Computed values

crystal	symmetry	method	volume [Å³ per atom]
NbMoCu3Al3	Pm	PET-MAD-S 1.6 (machine-learned potential)	14.2